Computed values

compound	space group	system	theory	remark	result
SrNiSb	No. 187	compare: mixture	LDA	-	LDA equilibrium volume 23.64 Å^3/atom; LDA formation energy -0.676 eV atom⁻¹
Ce4MgCo6Ge6	No. 229	-	r2SCAN	-	formation energy from the elements -0.47 eV atom⁻¹
Ti2BeAlB	No. 51	-	r2SCAN	-	density 3.88 g/cm3; ΔE vs. competing phases 70 meV/atom; cohesive energy per atom 5.11 eV atom⁻¹; electronic density of states at the Fermi level N(E_F) 0.44 per eV per atom
hexagonal Pr(OH)3	-	-	r2SCAN	4f moments left out	magnetic moment 0.00 μB per atom
KRh2P2	No. 139	-	LDA	-	density 5.46 g/cm3; electronic density of states at the Fermi level N(E_F) 0.27 per eV per atom
CsW4S8	No. 187	-	r2SCAN+rVV10	-	calculated band gap 0.00 eV
K3Ba5Cu10Te16	No. 99	wavelength: 555, thickness: 200	r2SCAN, for the best-conducting or the mean polarisation	-	lowest plasmon excitation energy (polarization-averaged or polarized along the best-conducting direction) 1.73 eV
P4S5	P21/m	gap: HSE06, wavelength: 589, thickness: 500	r2SCAN with independent particles and HSE06's gap, at long wavelengths	-	static refractive index in the independent-particle approximation 2.33; IPA birefringence Δn(0) in the static limit 0.198
Pb2SnGeTe4	No. 65	-	r2SCAN+rVV10	-	formation energy from the elements -0.28 eV atom⁻¹
CdBrF	No. 62	-	r2SCAN+D3	-	mean atomic volume 21.7 Å^3/atom
Sr3Ag2O6	Pmmm	-	r2SCAN	-	magnetic moment 0.00 μB per atom
LiLa2Pb	No. 225	-	PBEsol	-	mean atomic volume 29.3 Å^3/atom